Simulation summary

compound; symmetry; case; method; remark; result
B1 TiC; -; +0.5% strain applied along the [110] axis; PBEsol+DMFT; -; "largest lasting moment of a d shell in the paramagnet 0.000 μB; largest instantaneous moment of a d shell 1.484 μB; mass enhancement of the quasiparticles 1.038"
NaBaZr2O6; P4/mmm; -; HSE06; -; density of states within about 0.2 eV of the Fermi level 0.442 states/eV per atom
Mg2Zn2S3Te; Cmmm; -; PBEsol; -; elastic Debye temperature 385.5 K
SrCuGa; P63/mmc; -; HSE06; -; formation energy -0.24 eV per atom
InGa3AlN5; R3m; -; PBEsol; -; "elastic constant C13 87.90 GPa; elastic constant C33 374.4 GPa; elastic constant C44 73.82 GPa; Poisson's ratio (Hill average) 0.282; Vickers hardness (empirical estimate) 13.54 GPa; longitudinal speed of sound in a polycrystal 7.108 km/s"
ordered Ga0.75Al0.25P0.5As0.5; Fmm2; -; DD-RSH-CAM; -; calculated band gap 2.03 eV
Sc2GaN3; P-3m1; -; GLLB-SC; -; hole mass (harmonic mean over directions) 0.790 m_e
MnTlSn; I4mm; -; LDA; -; "density of states within about 0.2 eV of the Fermi level 0.771 states/eV per atom; mean Fermi velocity 4.441 10⁵ m/s; spin polarisation near the Fermi level -41.53 %; largest spin moment on one atom 3.302 μB; elastic constant C11 85.08 GPa; elastic constant C12 45.72 GPa"
CaAgZnAl2; Imm2; -; AM05; -; formation energy -0.19 eV per atom
BaB2HfO6; R-3c; -; PBEsol; -; static dielectric constant 12.7
MgHg5Se4Te2; P3m1; -; PET-OMat-S (machine-learned potential); -; "shear modulus (Hill average) 12.95 GPa; Young's modulus (Hill average) 34.91 GPa; elastic constant C11 58.06 GPa; elastic constant C12 32.74 GPa; elastic constant C13 25.02 GPa; elastic constant C33 62.80 GPa"
ordered Ba0.5Sr0.5CaGe; Pmn21; constrained to the BaSrCa2Sn2 lattice; SevenNet-l3i5+D3(BJ) (machine-learned potential); without LO-TO splitting; highest zone-center phonon frequency 157 cm⁻¹
ordered W0.5Mo0.5GeSi; Amm2; -; PBEsol; -; bulk modulus 205 GPa
CsNa2LaI6; R3; -; SevenNet-l3i5+D3(BJ) (machine-learned potential); -; "elastic constant C44 3.56 GPa; Poisson's ratio (Hill average) 0.379; longitudinal speed of sound in a polycrystal 2.099 km/s; transverse speed of sound in a polycrystal 0.926 km/s; elastic Debye temperature 88.58 K"
BaAg2HfSeS3; P1; -; PBEsol; -; "density 5.942 g/cm³; mean distance to the nearest neighbour 2.521 Å; lattice constant a 6.374 Å; lattice constant b 6.409 Å; lattice constant c 6.421 Å; mean distance from Se to its 2 nearest neighbours 2.522 Å"
Mg2ZnO3; Immm; +3.6% shear deformation between [010] and [100]; PBEsol; -; calculated smallest direct gap 3.377 eV
Ga2AlBN4; P-42m; -; SCAN+rVV10; -; hole mass (harmonic mean over directions) 0.596 m_e
SrZrAs2O8; C2/m; -; HSE06; doubtful; hole mass (harmonic mean over directions) 4.842 m_e
BaMg2Pb3S6; C2/m; -; r²SCAN; -; formation energy -1.23 eV per atom
BaSi6N8O; Imm2; at 6 gigapascals; r²SCAN; without LO-TO splitting; highest zone-center phonon frequency 1186 cm⁻¹
TiAuZn; P4mm; -; PBEsol; -; lowest optical phonon at the zone centre (negative if imaginary) 65.28 cm⁻¹
Ag2Au; I4/mmm; -; r²SCAN; without LO-TO splitting; highest zone-center phonon frequency 151 cm⁻¹
ordered Ga0.5Al0.5P; R-3m; (0001) in-plane biaxial strain of +1%; r²SCAN; -; "energy relative to the unstrained cell 2.336 meV/atom; mean in-plane stress, positive in tension 1.845 GPa"
CaAg2Se2; P-3m1; -; LDA; -; volume 21.3 Å³ per atom